DFT results

When an O atom (neighbours Zn at 1.91 Å (which has 4 O), Zn at 2.07 Å (5 O), In at 2.14 Å (4 O), In at 2.23 Å (5 O); 2.37 Å from the defect) at an O vacancy (charge +1; the missing O was bonded to 2 In and 2 Zn; nearest metals In at 1.9 Å, In at 2.2 Å, Zn at 2.4 Å, Zn at 3.1 Å and Zn at 3.6 Å) in amorphous InGaZnO4 with a low mass density of 5.53 g cm⁻³ is calculated with HSE06 on r²SCAN geometries (remark: a learned potential made the glass; this form is never the stable one in HSE06), the net s spin on the atom (in its PAW sphere) is 0.007 electrons and the net p spin on the atom (in its PAW sphere) is 0.038 electrons.